{"formula": "La₂RhNiB₂N₂", "sg": "P-4m2", "xc": "HSE06", "V/N [Å3/atom]": 13.3}
{"formula": "SrLa₂HfO₆", "sg": "R-3", "xc": "r2SCAN", "V/N [Å3/atom]": 15.8}
{"formula": "In₅As₃S₃", "sg": "Pmm2", "xc": "PET-MAD-S 1.6 (machine-learned potential)", "V/N [Å3/atom]": 28.5}
{"formula": "Pb₂SnZnTe₄", "sg": "P4/mmm", "xc": "rSCAN", "V/N [Å3/atom]": 31.9}
{"formula": "B₂SbAs", "sg": "P3m1", "xc": "PBEsol", "V/N [Å3/atom]": 15.6}
{"formula": "Rb₂SiH₆", "sg": "Fm-3m", "xc": "PBEsol", "V/N [Å3/atom]": 14.1}
{"formula": "Ag₄Au₄Al", "sg": "Cm", "case": "biaxial ε∥ = +2%, (001) plane", "xc": "r2SCAN", "V/N [Å3/atom]": 17.2}
{"formula": "CoPd4In3", "sg": "P2/m", "case": "+0.8% biaxial strain in the (001) plane", "xc": "PBEsol", "V/N [Å3/atom]": 16.0}